Simulation summary

PET-OMat-S (machine-learned potential) run on BaSr2Au6(10-10) slab (P6/mmm), 14.2 Å film finished: surface energy = 0.58 J/m²